At the DFT-PBEsol level, Sr2CoAsO6 (space group I4/m) (remark: not the ground state) shows a lowest Γ-point phonon frequency excluding acoustic modes (imaginary reported as negative) of 31.18 cm^-1.

According to DFT-HSE06, Ag7Al (space group Fm-3m) has a lowest Γ-point phonon frequency excluding acoustic modes (imaginary reported as negative) of 48.18 cm^-1.

At the PET-OMat-S (machine-learned potential) level, Ba2Cu3O5 (space group Cmmm) shows a lowest Γ-point phonon frequency excluding acoustic modes (imaginary reported as negative) of 37.16 cm^-1.

At the EAM (force field) level, Al3Co2Fe7 (space group C2/m, no. 12) shows a lowest Γ-point phonon frequency excluding acoustic modes (imaginary reported as negative) of 104.9 cm^-1.